Task: estimate the rev-vdW-DF2 result for Sb substituting for Ge in A15 Mo3Ge [Pm-3n] (1 in 8).
Answer: average DOS within approximately ±0.4 eV of the Fermi level 0.527 states/eV per atom

Task: estimate the MVS result for Ta2Mo9 [P-1].
Answer: average DOS within approximately ±0.4 eV of the Fermi level 0.485 states/eV per atom

Q: What does HISS give for the point defect V_Se (q = 0) (site 2 of 4) in TaSn2S2Se4 [P3m1] (36-atom cell)?
A: The average DOS within approximately ±0.4 eV of the Fermi level is 0.192 states/eV per atom.

Task: estimate the PBEsol result for the point defect Ti_V (8-fold site) in V5BGe3 [P63/mcm] (1 in 20).
Answer: average DOS within approximately ±0.4 eV of the Fermi level 0.700 states/eV per atom

Task: estimate the HSE06 result for a neutral In vacancy (site 3 of 3) in Au4In7Bi [P-43m] (24-atom cell).
Answer: average DOS within approximately ±0.4 eV of the Fermi level 0.313 states/eV per atom

Q: What does HSE06 give for L12 CrNi3 [Pm-3m] (remark: doubtful: the run may have ended in a false, metastable or unconverged electronic or spin state)?
A: The average DOS within approximately ±0.4 eV of the Fermi level is 0.630 states/eV per atom, the near-EF spin polarization is 12.85 % and the largest on-site spin moment is 3.216 Bohr magnetons.

Q: What does r²SCAN-L give for the point defect Au_Si in BaSi2 [P6/mmm] (1 in 24) (remark: doubtful: the cells may differ in a second way, such as a distortion that only some of them made, so their differences needn't come from the stated change)?
A: The average DOS within approximately ±0.4 eV of the Fermi level is 0.475 states/eV per atom.

Task: estimate the r²SCAN+D3(BJ) result for the point defect Cu_Ag in YAgAl [P3m1] (1 in 18).
Answer: average DOS within approximately ±0.4 eV of the Fermi level 0.503 states/eV per atom

Task: estimate the HISS result for Y2GaSnGe [P21/m].
Answer: average DOS within approximately ±0.4 eV of the Fermi level 0.377 states/eV per atom

Q: What does HISS give for LaPd4Se2 [P42/mnm]?
A: The average DOS within approximately ±0.4 eV of the Fermi level is 0.340 states/eV per atom.

Task: estimate the HISS result for a neutral W-on-Ta antisite (site 2 of 2) in Ta2NbWS8 [Pmm2] (24-atom cell).
Answer: average DOS within approximately ±0.4 eV of the Fermi level 0.334 states/eV per atom

Task: estimate the r2SCAN result for the point defect Mn_Cr in Zr3CrAl2C2 [P3m1] (1 in 4).
Answer: average DOS within approximately ±0.4 eV of the Fermi level 0.366 states/eV per atom, near-EF spin polarization 8.18 %, total magnetization of the cell 8.009 Bohr magnetons and largest on-site spin moment 2.849 Bohr magnetons

Q: What does PBEsol give for Be6Nb8V [Pm] (far pair)?
A: The average DOS within approximately ±0.4 eV of the Fermi level is 0.930 states/eV per atom and the E_int of the pair (< 0 for attraction) is 0.195 eV.

Task: estimate the HSEsol result for Ti8Al2C3NO2 [Cm].
Answer: average DOS within approximately ±0.4 eV of the Fermi level 0.215 states/eV per atom

Task: estimate the HISS result for the point defect Pd_Mo in β-MoB2 [R-3m] (25% Pd).
Answer: average DOS within approximately ±0.4 eV of the Fermi level 0.145 states/eV per atom

Task: estimate the EV93 result for Zr2N [P-3m1].
Answer: average DOS within approximately ±0.4 eV of the Fermi level 0.774 states/eV per atom